Simulation summary

With LAK on r2SCAN geometries, we obtain for an O atom (bonded to 3 In and 1 Zn; 3.05 Å from the defect) at an O vacancy holding one H (charge +1; as H on metal; the missing O was bonded to 3 In and 1 Ga; nearest metals Ga at 1.9 Å, In at 2.3 Å, In at 2.4 Å, In at 2.5 Å and In at 3.0 Å) in a-InGaZnO4 at a low density of 5.53 g/cm³ (remark: such values missed their lab check; a learned potential made the glass) a quadrupole coupling C_Q of ¹⁷O of -1.15 MHz.